First-principles data

Calculations on Pt₇Pd (space group No. 225) ((001)-plane biaxial strain: +1.5%) with r²SCAN yield a density of 19.86 g/cm3, an average nearest-neighbour interatomic distance of 2.776 Å, a d_min(Pt–first shell) of 2.776 Å, a longest Pt bond length in the first coordination shell of 2.826 Å and an ε_⊥ (normal to the (001) plane) of -2.162 %.
Calculations on TiVN₂ (space group No. 12) with CHGNet 0.3.0 (machine-learned potential) yield an atomic volume of 9.3 Å^3/atom.
With PBEsol, we obtain for C12H8AgN5O3 (space group C2) a hole eff. mass (directional harmonic avg.) of 3.712 m0.
Calculations on K₄Na₂SbBi (space group No. 187) with PBEsol yield a bulk elastic modulus of 15 GPa.
With MACE-MPA-0 (machine-learned potential), we obtain for NbNi₅ (space group No. 216) (under 3 GPa pressure) an atomic volume of 11.9 Å^3/atom.
Calculations on Ag₂Cu₄Pt (space group No. 44) with SOGGA yield an atomic volume of 13.3 Å^3/atom.
With r²SCAN, we obtain for EuFCl (space group No. 129) ([001] axis strained uniaxially by +2%) a calculated bandgap energy of 0.89 eV.
With HSE06, we obtain for Au₂Bi₃ (space group No. 194) a calculated bandgap energy of 0.00 eV.
Calculations on InGaAs₂ (space group No. 156) with LDA yield a lowest zone-centre optic mode frequency (negative when imaginary) of 45.31 1/cm.
Calculations on Fe₂NiZnC (space group No. 123) (↑↑↓) with rMS-RPBEl (remark: doubtful) yield an energy referenced to the calculation started from parallel spins of -33.20 meV per Fe atom.
Calculations on AuAg₂Te₂ (space group No. 12) ((010)-plane biaxial strain: -1.2%) with PBEsol yield a calculated bandgap energy of 0.00 eV.
With r²SCAN, we obtain for SrMgAg₂In₂ (space group No. 164) (+1% biaxial strain in (0001), no Poisson relaxation) (remark: doubtful) a strain energy E_s of 2.186 meV per atom.